Simulation summary

Task: estimate the DFT (PBEsol) result for neutral interstitial Zr (Zr_i) in trigonal K3ZrNb2O9 in No. 164 (30-atom host supercell).
Answer: near-Fermi-level density of states (DOS, window half-width ≈ 0.4 eV) 0.226 states/eV per atom

Q: What does r2SCAN+rVV10 give for a neutral vacancy on the W sublattice (V_W) (site 3 of 4) in trigonal TaW2N3 in No. 156 (48-atom host supercell, chemical potentials taken from the elemental phases) (remark: doubtful: it includes the strain energy of another functional's geometry)?
A: The E_f is 0.69 eV.

Task: estimate the DFT-LDA result for a rhombohedral Sc3S2(0001) slab in No. 167 (11.7 Å thick layer).
Answer: work function 4.29 eV

Task: estimate the BEEF-vdW result for the (110) surface of PdNi2Sn4 in C2/m (7.8 Å film).
Answer: near-Fermi-level density of states (DOS, window half-width ≈ 0.2 eV) 0.618 states/eV per atom